Simulation summary

| Formula | Space group | System | Theory | Remark | Result |
|---|---|---|---|---|---|
| cubic Co₃Ti | Pm3̄m | on the lattice of ZrCo3 | DFT (PBEsol) | - | density of states within about 0.2 eV of the Fermi level 1.169 states/eV per atom; mean Fermi velocity 2.275 10⁵ m/s; spin polarisation near the Fermi level -86.71 %; shear modulus (Hill average) 67.87 GPa; Young's modulus (Hill average) 173.1 GPa; elastic constant C11 184.8 GPa |
| rhombohedral MoO₂ (molybdenum(IV) oxide) | R3m | - | vdW-DF-cx | - | bulk modulus 102 GPa |
| monoclinic Sn₃STe₂ | Cm | - | N12 | - | volume 29.6 Å³/atom |
| tetragonal ZnFeTa₄ | P4/mmm | - | PBEsol+DMFT | - | largest lasting moment of a d shell in the paramagnet 0.329 μB; largest instantaneous moment of a d shell 1.727 μB; mass enhancement of the quasiparticles 1.104 |
| cubic Na₂CsAs | Fm3̄m | - | DFT (PBEsol) | doubtful | static permittivity 33.9 |
| rhombohedral Cu₂Fr₂Br₃Cl₃ | R3̄m | - | r2SCAN meta-GGA | - | density 5.694 g/cm³; mean distance to the nearest neighbour 2.758 Å; lattice constant a 7.227 Å; lattice constant c 17.78 Å; mean distance from the Cu site to its 6 nearest neighbours 2.561 Å |
| HgIrLi2 | I4/mmm | - | r2SCAN meta-GGA | - | volume 14.6 Å³/atom |
| CsCoC4O4 | I-4 | - | HSE06 hybrid DFT | - | computed band gap 5.15 eV |